First-principles data

LDA predicts that VSn (P6/mmm) (remark: doubtful: the average over energy may be far from the value at the Fermi level itself, and can even change the other way) has a density of states within about 0.2 eV of the Fermi level of 0.870 states/eV per atom.

MS2 predicts that the (100) surface of BiVO4 (C2) (12.6 Å film) (remark: doubtful: it includes the strain energy of another functional's geometry) has a surface energy of 0.5 J/m2.

HSE06 predicts that the Sr2IrN2 (0 0 1) surface (I4/mmm) (6.2 Å film) has a density of states within about 0.2 eV of the Fermi level of 0.780 states/eV per atom.

HSE06 gives the Co2Cu5 (1 0 0) surface (C2/m) (12.3 Å film) (remark: doubtful: the cells may be in different spin or electronic states, so their differences needn't come from the stated change) a density of states within about 0.2 eV of the Fermi level of 0.257 states/eV per atom, a spin polarisation near the Fermi level of -14.59 % and a largest spin moment on one atom of 2.152 μB.

optB88-vdW predicts that Mg substituting for Au in KAuSe (Cmcm) (1 in 8) (remark: doubtful: it includes the strain energy of another functional's geometry) has a substitution energy of -0.2 eV.

PBEsol gives a V_C^0 center (next to 4 Nb and 2 Ti) in Ti5Nb3C2N6 (Pm) (32-atom cell) a density of states within about 0.4 eV of the Fermi level of 0.402 states/eV per atom.

HSE06 predicts that a Ti_Hf center (site 1 of 3) in Hf5N4 (R-3m) (1 in 20) has a substitution energy of 0.1 eV.

PET-MAD-S 1.6 (machine-learned potential) predicts that the Ti2IrRh (0 0 1) surface (Cmcm) (8.5 Å film) has a surface energy of 2.4 J/m2.

r²SCAN+rVV10 gives a Co_Se^0 center in shandite Co3Sn2Se2 (28-atom cell, from the pure elements) (remark: doubtful: it includes the strain energy of another functional's geometry) a formation energy of 2.7 eV.

PBEsol predicts that the K2HSBr (0 1 0) surface (P21/m) (7.2 Å film) has a surface energy of 0.2 J/m2.

r2SCAN predicts that a V_As^0 center (next to 6 Ir and 3 Zr) in ZrIrAs (P31m) (27-atom cell, from the pure elements) has a formation energy of -0.2 eV.

MACE-MPA-0 (machine-learned potential) predicts that PtGaSi (P4/nmm) (remark: without LO-TO splitting) has a highest zone-center phonon frequency of 299 cm-1.

vdW-DF2 gives the Cs2SnCl6 (10-10) surface (P-3m1) (12.5 Å film) an electron affinity of 3.9 eV.

r2SCAN gives a Mg_In center (site 1 of 4) in CaY2In9 (P4/mmm) (1 in 18) a lattice constant a of 4.633 Å, a lattice constant c of 13.81 Å, a mean distance from the doped site to its 12 nearest neighbours of 3.249 Å and a change in volume per atom of -0.519 %.

DD-RSH-CAM gives Ga substituting for Al in K2Al2O3F2 (C2/m) (25% Ga) a calculated widest gap near the Fermi level of 8.848 eV and a calculated gap between filled and empty levels of 8.848 eV.

mBEEF predicts that a (010)-oriented film of Sr5Si4 (about 7 Å thick, with La for the outermost Sr) has a work function of 3.5 eV.

HISS+SOC predicts that the InSn3Bi (0 1 0) surface (P21/m) (8.0 Å film) (remark: doubtful: the cells may differ in a second way, such as a distortion that only some of them made, so their differences needn't come from the stated change) has a work function of 4.2 eV.

r²SCAN+rVV10+SOC gives the Pb5S4Te (1 0 0) surface (Immm) (8.5 Å film) (remark: doubtful: it includes the strain energy of another functional's geometry) a surface energy of 0.4 J/m2.

SevenNet-l3i5 (machine-learned potential) predicts that a neutral Ge vacancy (next to 3 Co and 7 Ni) in CoNiGe (Pmc21) (24-atom cell, from the pure elements) has a formation energy of 2.2 eV.

PBEsol predicts that a neutral Al-on-As antisite in Ga2Al2P3As (Cmm2) (32-atom cell, from the pure elements) (remark: doubtful) has a formation energy of 3.5 eV.

HSE06 predicts that Mg5ZnO6 (P-4m2) has a calculated widest gap near the Fermi level of 4.019 eV and a calculated gap between filled and empty levels of 4.019 eV.

PBEsol gives the (100) surface of Hg5S2Se2Te (I-4m2) (6.5 Å film) an electron affinity of 4.6 eV.

PBEsol predicts that the Ti5Si (10-10) surface (R32) (5.7 Å film) has a density of states within about 0.2 eV of the Fermi level of 1.482 states/eV per atom.

HSE06 gives the Ca3PdIn3Ge2 (10-10) surface (P-62m) (18.9 Å film) (remark: doubtful) a density of states within about 0.2 eV of the Fermi level of 0.341 states/eV per atom.

SOGGA gives the FeCo2 (0 0 1) surface (C2/m) (4.0 Å film) a net magnetic moment of 2.1 μB/atom.

rev-vdW-DF2 gives a Cl_Se center (site 4 of 4) in HfZr2TaSe8 (C2/m) (1 in 16) a density of states within about 0.4 eV of the Fermi level of 0.382 states/eV per atom.

PET-OMat-S (machine-learned potential) gives a Zn_Co center (site 2 of 3) in La2Co5B4 (Fmmm) (1 in 15) a substitution energy of 1.6 eV.

N12 gives a B_i^0 center in RuCoNiAl (I-4m2) (32-atom cell) a density of states within about 0.4 eV of the Fermi level of 1.154 states/eV per atom, a spin polarisation near the Fermi level of -28.93 %, a net spin moment of the cell of 17.6 μB and a largest spin moment on one atom of 1.293 μB.

PBEsol predicts that Sr3SSe2 (P-3m1) has a volume of 29 Å³/atom.

r2SCAN gives a V_Ga^0 center (9-fold site) in Ag6InGa8 (R-3) (30-atom cell) a mean outward shift of the defect site's first shell of neighbours of -0.078 Å and a largest shift of a host atom of 0.280 Å.

PET-OMat-S+D3(BJ) (machine-learned potential) predicts that RbScGeCl6 (P312) has a formation energy of -2.0 eV/atom.

LDA predicts that the MgS (1 0 1) surface (P42/mnm) (10.5 Å film) has an electron affinity of 3.3 eV.